We ran PBEsol on La$_2$Al$_4$Si$_4$ON (P4/mmm) and found that its E$_f$ is -0.55 eV per atom. When MgZn$_4$Se$_2$Te$_3$ (R3m) (+1% uniaxial strain along [11-20]) is calculated with SG4, the theoretical lowest direct band-gap energy E$_{dir}$ is 0.574 eV. We ran PBEsol on Mo$_3$Co$_2$NiSi$_3$ (P3m1) and found that its atomic volume is 14.0 Å3/atom. We ran r2SCAN on SrBiFeZrO$_6$ (R3) (remark: not the ground state) and found that its bulk modulus B$_0$ is 127 GPa.